Simulation summary

Formula, Case, Functional, Breaking Mo–C bond length [Å], Order of the breaking molybdenum-carbon bond from Mayer analysis, Breaking H–Cl bond length [Å], Order of the breaking hydrogen-chlorine bond from Mayer analysis, r(Mo–Cl) for the bond being formed [Å], Forming-bond Mo-Cl Mayer BO
transition state of the gas-phase protolysis MoH2(EtCp)2 + HCl → MoH2(EtCp)Cl + EtCpH, singlet path; EtCpH: 1-ethylcyclopentadiene, ωB97X-D3(BJ), 2.18, 2.41, 2.14, 0.16, 3.37, 0.25